Simulation summary

| Crystal | Symmetry | System | Method | Strain energy [meV atom⁻¹] | Average of the two in-plane principal stresses (tension taken as positive) [GPa] |
|---|---|---|---|---|---|
| Nb2SeS | Cm | +1% biaxial strain in the (001) plane | PET-MAD-S 1.6 (machine-learned potential) | 2.233 | 2.183 |